Computed values

crystal; symmetry; system; method; result
CrPd5P; P4/mmm; neutral P-on-Cr antisite, 28-atom cell; vdW-DF2; "DOS within ~0.4 eV of EF 0.679 states/eV per atom; spin polarisation of the electronic states near the Fermi level 54.79 %; total spin moment per cell 11.4 μB; maximum local spin moment 3.448 μB"
UGa3; Pm-3m, no. 221; V(U)× center, simulation box of 32 atoms; LDA; "DOS within ~0.4 eV of EF 1.347 states/eV per atom; spin polarisation of the electronic states near the Fermi level 3.19 %; total spin moment per cell 2.617 μB; maximum local spin moment 1.744 μB"
RhPt4; I4/m, no. 87; -; r2SCAN; DOS within ~0.4 eV of EF 1.546 states/eV per atom
La4YSn3; I4/mcm, no. 140; -; WC; DOS within ~0.4 eV of EF 1.116 states/eV per atom